Calculated properties

Task: estimate the r²SCAN with HSE06 band edges result for Ar at an interstitial site (Ar_i) in zinc orthostannate in #91 (remark: the carriers may be the host's own; a lower state may be missing; the guest may have taken a host atom's site; a further charge may be stable).
Answer: highest stable charge 2 e

Q: What does r²SCAN with HSE06 band edges give for Se replacing N (SeN) in orthorhombic tantalum(V) nitride (8f position, CN = 3 (Ta), average neighbour distance 2.01 Å) (remark: a further charge may be stable; this method missed its lab check)?
A: The highest stable charge is 5 e and the lowest stable charge is 0.00 e.

Task: estimate the DD-RSH-CAM result for Ag replacing Mg (AgMg) in ordered Mg0.5Zn0.5O in #26 (ordered phase of the alloy) (remark: a charge may not be stable; a further charge may be stable; this method missed its lab check).
Answer: highest stable charge 2 e and lowest stable charge -1 e

Q: What does r²SCAN+rVV10 with HSE06 band edges give for Mn at an interstitial site (Mn_i) in wurtzite cadmium sulfide in #186 (remark: a lower state may be missing; a further charge may be stable)?
A: The highest stable charge is 2 e and the lowest stable charge is 0.00 e.

Q: What does r²SCAN with HSE06 band edges give for Bi replacing Ga (BiGa) in ordered Ga0.25Al0.75P in #215 (ordered phase of the alloy)?
A: The highest stable charge is 2 e and the lowest stable charge is 0.00 e.

Task: estimate the DFT-HSE06 result for Zr replacing Mg (ZrMg) in ordered Mg0.75Cd0.25Te in #215 (ordered phase of the alloy).
Answer: highest stable charge 2 e and lowest stable charge 0.00 e

Q: What does r²SCAN+rVV10 with HSE06 band edges give for Rh on Ge's site in Ge4Se3S in P-1 (an ordered alloy, on the 2i site with 1 S + 2 Se neighbours at a mean 2.53 Å)?
A: The highest stable charge is 1 e.

Q: What does r²SCAN with HSE06 band edges give for Pt at an interstitial site (Pt_i) in ordered In0.25Al0.75P in #215 (ordered phase of the alloy) (remark: a lower state may be missing; a charge may not be stable)?
A: The highest stable charge is 2 e.

Q: What does DFT-HSE06 give for Cr replacing B (CrB) in Al7BN8 in #8 (ordered phase of the alloy) (remark: this method missed its lab check)?
A: The highest stable charge is 1 e.

Task: estimate the DD-RSH-CAM result for Gd replacing Hf (GdHf) in ordered Hf0.5Zr0.5O2 in #4 (ordered phase of the alloy) (remark: this method missed its lab check).
Answer: highest stable charge 1 e and lowest stable charge -1 e

Q: What does DD-RSH-CAM give for Pt at an interstitial site (Pt_i) in CuAu-I Ga0.5Al0.5As (ordered phase of the alloy) (remark: a lower state may be missing; a further charge may be stable; this method missed its lab check)?
A: The highest stable charge is 1 e and the lowest stable charge is 0.00 e.

Task: estimate the r²SCAN with HSE06 band edges result for Cr at an interstitial site (Cr_i) in ordered In0.25Al0.75As in #215 (ordered phase of the alloy) (remark: a lower state may be missing; a charge may not be stable; a further charge may be stable).
Answer: highest stable charge 2 e

Task: estimate the DFT-HSE06 result for Au replacing In (AuIn) in ordered In0.5Al0.5P in #115.
Answer: highest stable charge 1 e and lowest stable charge -2 e

Task: estimate the DFT-HSE06 result for Mg replacing Sb (MgSb) in BiSbTe3 in #10 (ordered phase of the alloy) (remark: this method missed its lab check).
Answer: highest stable charge 0.00 e and lowest stable charge -1 e

Task: estimate the DFT-HSE06 result for Pt at an interstitial site (Pt_i) in 1T-hafnium disulfide in #164 (remark: a lower state may be missing; a further charge may be stable; a charge may not be stable; this method missed its lab check).
Answer: highest stable charge 4 e

Q: What does DD-RSH-CAM give for P replacing Se (PSe) in orthorhombic antimony selenide (4c Wyckoff site, 3 Sb neighbors, mean distance 2.87 Å) (remark: this method missed its lab check)?
A: The highest stable charge is 1 e and the lowest stable charge is -1 e.

Task: estimate the r²SCAN with HSE06 band edges result for K replacing Ca (KCa) in cubic calcium fluoride (remark: a further charge may be stable; this method missed its lab check).
Answer: highest stable charge 0.00 e and lowest stable charge -1 e

Task: estimate the DFT-HSE06 result for vanadium replacing Hf in zircon-type hafnium silicate (remark: this method missed its lab check).
Answer: highest stable charge 1 e and lowest stable charge -2 e

Task: estimate the r²SCAN+rVV10 with HSE06 band edges result for Ge replacing Zn (GeZn) in ordered Mg0.5Zn0.5Se in #115 (ordered phase of the alloy).
Answer: highest stable charge 2 e and lowest stable charge 0.00 e

Task: estimate the r²SCAN+rVV10 with HSE06 band edges result for interstitial As in rock-salt PbSe in Fm-3m (remark: a lower state may be missing; a charge may not be stable; a further charge may be stable; this method missed its lab check).
Answer: highest stable charge 3 e

Task: estimate the DD-RSH-CAM result for O replacing As (OAs) in ordered AlSb0.125As0.875 in #216 (ordered alloy, 24g site, CN = 4 (Al), mean bond 2.47 Å) (remark: this method missed its lab check).
Answer: highest stable charge 1 e and lowest stable charge -1 e

Task: estimate the r²SCAN with HSE06 band edges result for Pt at an interstitial site (Pt_i) in rhombohedral barium titanate (remark: a lower state may be missing; the carriers may be the host's own; a charge may not be stable; a further charge may be stable).
Answer: highest stable charge 5 e

Task: estimate the r²SCAN with HSE06 band edges result for Ga replacing La (GaLa) in A-type lanthanum oxide (remark: the carriers may be the host's own; a charge may not be stable; a further charge may be stable).
Answer: highest stable charge 2 e

Q: What does DFT-HSE06 give for Cr on Al's site in Al4Sb3As in P-43m (an ordered alloy) (remark: this method missed its lab check)?
A: The highest stable charge is 0.00 e and the lowest stable charge is -1 e.

Q: What does DFT-HSE06 give for Mn at an interstitial site (Mn_i) in zinc telluride (remark: a lower state may be missing; this method missed its lab check)?
A: The highest stable charge is 2 e.

Task: estimate the DFT-HSE06 result for Ca replacing Ga (CaGa) in ordered Ga0.75Al0.25P in #215 (ordered phase of the alloy) (remark: not checked against measurements).
Answer: highest stable charge 0.00 e and lowest stable charge -1 e

Task: estimate the r²SCAN with HSE06 band edges result for Sr replacing Ga (SrGa) in gallium phosphide (remark: this method missed its lab check).
Answer: highest stable charge 1 e and lowest stable charge -1 e

Task: estimate the r²SCAN with HSE06 band edges result for Pt at an interstitial site (Pt_i) in zirconium silicate in #141 (remark: a further charge may be stable; a lower state may be missing).
Answer: highest stable charge 4 e

Task: estimate the DFT-HSE06 result for Se replacing O (SeO) in YAG (YAG) in #230 (remark: a further charge may be stable; the carriers may be the host's own; a charge may not be stable).
Answer: highest stable charge 6 e

Task: estimate the dielectric-dependent range-separated hybrid r²SCAN result for F on Se's site in free-standing monolayer WSe2 (2H) under 2% biaxial compression.
Answer: highest stable charge 1 e and lowest stable charge -1 e

Q: What does DD-RSH-CAM give for Be replacing In (BeIn) in indium antimonide (remark: this method missed its lab check)?
A: The highest stable charge is 0.00 e and the lowest stable charge is -1 e.

Task: estimate the DFT-HSE06 result for Al replacing Ti (AlTi) in cubic strontium titanate in #221 (remark: not checked against measurements).
Answer: highest stable charge 1 e and lowest stable charge -1 e